crystal  space group  case  experimental value  functional  bulk modulus [GPa]
L12 AuAg3  Pm-3m  on the lattice of MgAg3  -  DFT (PBE)  95
CaCdAsI  Pmm2  -  -  DFT (PBEsol)  24
Sn4Se5S3  Cm  -  -  MACE-MPA-0+D3(BJ) (machine-learned potential)  31
SnCoCu2Te4  C2  -  -  PET-OMat-S (machine-learned potential)  42
Al  -  -  bulk modulus = 70 GPa (approximate)  DFT (r2SCAN)  93
Cr4ZrN5  R-3m  -  -  MACE-MPA-0 (machine-learned potential)  188
SbO  Pm-3m  -  -  DFT (PBE)  106
Ru3TaTi2  Cmmm  -  -  PET-OMAD-S (machine-learned potential)  223
AlCoNb2S2  Pm  -  -  PET-OMat-S (machine-learned potential)  144
Cd6SSe5  P3m1  -  -  PET-MAD-S 1.6 (machine-learned potential)  50
Zn5MgO6  R3  -  -  MACE-MPA-0 (machine-learned potential)  129
CdPbS2  R-3m  -  -  DFT (PBEsol)  72